r2SCAN+U predicts that Fe23O25 [P-1] has a m_h at 4° to [100] of 23 mₑ.